{"formula": "appearance of Cl⁺ from gaseous TaOCl3 under electron impact (co-products: TaOCl2 + 2 e⁻)", "xc": "B2GP-PLYP-D3(BJ)//ωB97X-D3(BJ)", "remark": "not checked against measurements", "0 K thermochemical limit for the reaction [eV]": 17.81}
{"formula": "gas-phase dissociative electron attachment e⁻ + Hnacnac → CH3NC(CH3)CHC(CH3)NH⁻ + CH3", "case": "parent molecule: N,N'-dimethyl-2,4-pentanediimine (enamine)", "xc": "PBE0-D3(BJ)//ωB97X-D3(BJ)", "remark": "not checked against measurements", "0 K thermochemical limit for the reaction [eV]": 1.34}
{"formula": "the gas-phase dissociative electron attachment e⁻ + WO2(NH2) → WO2⁻ + NH2", "xc": "ωB97M-V//ωB97X-D3(BJ)", "remark": "not checked against measurements", "0 K thermochemical limit for the reaction [eV]": 2.49}
{"formula": "gas-phase ion-pair formation e⁻ + LuMe → Lu⁺ + CH3⁻ + e⁻", "xc": "ωB97M-V//ωB97X-D3(BJ)", "remark": "not checked against measurements", "0 K thermochemical limit for the reaction [eV]": 8.41}
{"formula": "gas-phase dissociative electron attachment e⁻ + Ta(NtBu)(NEtMe)2 → Ta(NEtMe)2⁻ + NtBu", "xc": "ωB97M-V//ωB97X-D3(BJ)", "remark": "not checked against measurements; a ground state's spin is unsure", "0 K thermochemical limit for the reaction [eV]": 5.74}
{"formula": "H-loss channel forming Sn(OH)2⁻ in DEA to gaseous SnH(OH)2", "xc": "r2SCAN-D4//ωB97X-D3(BJ)", "remark": "not checked against measurements", "0 K thermochemical limit for the reaction [eV]": 0.41}
{"formula": "formation of the ZrF⁺/O⁻ ion pair in electron collisions with free ZrOF molecules", "xc": "PBE0-D3(BJ)//ωB97X-D3(BJ)", "remark": "not checked against measurements", "0 K thermochemical limit for the reaction [eV]": 12.94}
{"formula": "the gas-phase dissociative ionization e⁻ + SiH2=NH → SiH2N⁺ (rearranged) + H + 2 e⁻", "case": "parent molecule: silanimine", "xc": "B2GP-PLYP-D3(BJ)//ωB97X-D3(BJ)", "remark": "not checked against measurements", "0 K thermochemical limit for the reaction [eV]": 11.64}
{"formula": "the gas-phase dissociative ionization e⁻ + InMe2 → InMe⁺ + CH3 + 2 e⁻", "xc": "PBE0-D3(BJ)//ωB97X-D3(BJ)", "remark": "not checked against measurements", "0 K thermochemical limit for the reaction [eV]": 8.41}
{"formula": "appearance of O⁺ from gaseous SO2 under electron impact (co-products: SO + 2 e⁻)", "xc": "B2GP-PLYP-D3(BJ)//ωB97X-D3(BJ)", "remark": "not checked against measurements", "0 K thermochemical limit for the reaction [eV]": 19.02}
{"formula": "gas-phase dissociative ionization e⁻ + OiPr → Me2CO + H⁺ + 2 e⁻", "case": "parent molecule: isopropoxyl radical", "xc": "B2GP-PLYP-D3(BJ)//ωB97X-D3(BJ)", "remark": "not checked against measurements", "0 K thermochemical limit for the reaction [eV]": 13.95}
{"formula": "the gas-phase dissociative ionization e⁻ + CoEt(CO)3 → Co(CO)3 + C2H5⁺ + 2 e⁻", "xc": "PBE0-D3(BJ)//ωB97X-D3(BJ)", "remark": "not checked against measurements; the double hybrid and the other functionals disagree", "0 K thermochemical limit for the reaction [eV]": 9.81}